Computed values

r2SCAN molecular dynamics gives the recoil ejection of Br from the surface of initially clean Si(100)-p(2×2) (asymmetric dimers) with 8.5 Br/nm² added (kick along the outward normal to the Br atom, which has 1 Br-Si bond to the surface and is outermost, 1.18 nm² cell at 0 K, one trajectory after a recoil of 3.668 eV, the departing fragment being the kicked atoms with any ligands that hung on them, less any that have broken away) a sphere-integrated spin magnetization of the escaping fragment at 356.63 fs of 0.10 Bohr magnetons and a sphere-integrated spin magnetization of the escaping fragment at 436.13 fs of 0.10 Bohr magnetons.
r2SCAN molecular dynamics gives the recoil ejection of AlF from the surface of rearranged form of amorphous Al2O3 with F, then modified (O replaced by 2 F: 5.4 per nm²) (kick along the outward normal to the group AlF as a whole with ligands that it shared with its neighbours, which has 1 Al-O, 3 Al-F and 1 F-Al bonds to the surface and whose Al lies 2.14 Å below the highest atom, 1.11 nm² cell at 0 K, one trajectory after a recoil of 13.33 eV, the departing fragment being the kicked atoms with any ligands that hung on them, less any that have broken away) (remark: a learned potential made the glass) a sphere-integrated spin magnetization of the escaping fragment at 7.3 fs of 0.00 Bohr magnetons, a sphere-integrated spin magnetization of the escaping fragment at 14.97 fs of 0.00 Bohr magnetons, a sphere-integrated spin magnetization of the escaping fragment at 24.33 fs of 0.00 Bohr magnetons, a sphere-integrated spin magnetization of the escaping fragment at 35.51 fs of 0.00 Bohr magnetons, a sphere-integrated spin magnetization of the escaping fragment at 50.03 fs of 0.00 Bohr magnetons and a sphere-integrated spin magnetization of the escaping fragment at 70.38 fs of 0.00 Bohr magnetons.
r2SCAN molecular dynamics predicts that the recoil ejection of HfF from the surface of amorphous HfO$_2$ with 6.7 OH per 100 Å², then with 6.7 OH per 100 Å² replaced by F (kick along the outward normal to the group HfF as a whole, which has 2 Hf-O and 3 Hf-F bonds to the surface and whose Hf lies 1.90 Å below the highest atom, 1.19 nm² cell at 0 K, one trajectory after a recoil of 16.91 eV, the departing fragment being the kicked atoms with any ligands that hung on them, less any that have broken away) (remark: a learned potential made the glass) has a sphere-integrated spin magnetization of the escaping fragment at 173.86 fs of 0.00 Bohr magnetons and a sphere-integrated spin magnetization of the escaping fragment at 222.71 fs of 0.01 Bohr magnetons.